bare Rh(111) slab, surface Rh atom (bonded to 9 Rh, and to N of the adsorbate; 0.2 Å above the adsorbate-free surface's top heavy atom) beside intact adsorbed NMe3, adsorbed at an areal density of 1.01/nm²
functional: r2SCAN on r2SCAN+rVV10 geometries
ground-state QTAIM charge of Rh: 0.10 e
final-state Bader charge of Rh, including the core-hole charge: -0.02 e